We ran r²SCAN+rVV10 on Ti(NMe2)4 adsorbed on bare NiAl(110) (molecular adsorption, coverage 1.08 nm⁻²) and found that its deformation energy of the surface is 0.49 eV, its adsorbate preparation energy is 2.86 eV, its adsorbate-slab interaction energy, excluding deformation energies is -5.02 eV and its nonlocal dispersion contribution to the adsorption energy is -1.03 eV. When the gas-phase dissociative electron attachment e⁻ + GaMe(OMe) → GaMe + OCH3⁻ is calculated with ωB97M-V//ωB97X-D3(BJ) (remark: not checked against measurements), the E_th (thermochemical, 0 K) is 0.73 eV. We ran r²SCAN+rVV10//rev-vdW-DF2 on the elementary step Al(CH3)3F* → Al(CH3)3* + F* on the Al-terminated (110) surface of γ-TiAl (remark: this method puts whole depositions too far uphill; the slab's lower magnetic state isn't used) and found that its energy of reaction with all species adsorbed separately is 0.03 eV. When gaseous Rh(CO)(PH3) (name: carbonyl(phosphine)rhodium) is calculated with ωB97M-V//ωB97X-D3(BJ), the Rh 4d component of the MO hosting the attached electron after geometry relaxation of the anion is 66 %, the Rh 5s component of the MO hosting the attached electron after geometry relaxation of the anion is 22 % and the √⟨r²⟩ of the excess-electron orbital at the anion's equilibrium structure is 1.6 Å. We ran r²SCAN-D4//ωB97X-D3(BJ) on the electron-attachment-induced cleavage of vapor-phase MoOClBr into neutral MoOBr and the atomic chlorine anion (remark: not checked against measurements) and found that its E_th (thermochemical, 0 K) is 0.89 eV. We ran B3LYP-D4/C-PCM on the third transition state in the aqueous cleavage of the Si-N bond of SiF3-NHSiH3 (a cluster model of silicon nitride) by water (helped by NH4⁺) (3 further explicit waters, etchant at 1 mol/L, associative path; at this point: H transfer) and found that its length of the Si–N bond to the leaving group is 1.796 Å and its imaginary-mode frequency ν_i (magnitude) is 984 cm⁻¹. In experiments on InP (F-43m), the defect level above the valence band is 0.7 eV (for Fe, deep acceptor) and the defect level below the conduction band is 0.58 eV (for Fe, acceptor, most probable value). We ran r²SCAN on a Fe substitutional on In (Fe_In) in zinc-blende indium phosphide (F-43m) (total magnetic moment 5 μB for q = 0 and 4 μB for q = -1) (remark: this level is far from its measurements; this method missed its lab check) and found that its (0/-) CTL above the VBM is 0.71 eV and its (0/-) CTL below the CBM is 0.32 eV. We ran r²SCAN on Cl in an interstitial position (Cl_i) in ruthenium monosilicide (RuSi) (Pm-3m) (p(HCl) = p(H2) = 1 bar, assuming no compound formation) (remark: not checked against measurements; the small cell strains the interstitial, raising its energy) and found that its log₁₀ solubility of Cl (Cl/host atomic ratio) at 100 °C is -137.9, its log₁₀ solubility of Cl (Cl/host atomic ratio) at 400 °C is -78.7 and its log₁₀ solubility of Cl (Cl/host atomic ratio) at 800 °C is -51.1. When Y on Ga's site in ZnInGaO4 (R3m) is calculated with DD-RSH-CAM (remark: this charge state isn't settled), the d_NN(Y–O) at q = +2 is 2.04 Å, the magnitude of the Y displacement from its lattice site for defect charge +2 is 0.46 Å, the d_NN(Y–O) at q = +1 is 2.11 Å, the magnitude of the Y displacement from its lattice site for defect charge +1 is 0.02 Å, the d_NN(Y–O) at q = 0 is 2.11 Å and the magnitude of the Y displacement from its lattice site for defect charge 0 is 0.03 Å. When the bond-breaking step MoCl4* → MoCl3* + Cl* on chlorine-precovered molybdenum (110), 8.0 Cl nm⁻² (in-plane cell area 1.12 nm²) is calculated with optB88-vdW//rev-vdW-DF2 (remark: the same calculation in rev-vdW-DF2 missed its lab check on clean surfaces' barriers; the barrier may be far too high, as the path may not begin at the reactant's lowest pose), the transition-state destabilisation relative to the clean surface, both energies referenced to the gas (positive = less stable) is 5.46 eV. When the gas-phase dissociative ionization e⁻ + MoOS → MoS + O⁺ + 2 e⁻ is calculated with ωB97M-V//ωB97X-D3(BJ) (remark: not checked against measurements), the E_th (thermochemical, 0 K) is 19.95 eV. When the gas-phase dissociative ionization e⁻ + AlMe2(CH2Ph) → AlMe2 + CH2Ph⁺ + 2 e⁻ is calculated with PBE0-D3(BJ)//ωB97X-D3(BJ) (remark: not checked against measurements), the E_th (thermochemical, 0 K) is 10.16 eV.